First-principles data

Compound & Space group & Functional & Result \\
\hline
TiGeTe & P4/nmm & r2SCAN meta-GGA & average volume per atom 21.7 Å^3/atom \\
Sn$_8$Ga$_7$Ti$_{20}$ & C2/m & r2SCAN meta-GGA & formation energy per atom -0.46 eV atom⁻¹ \\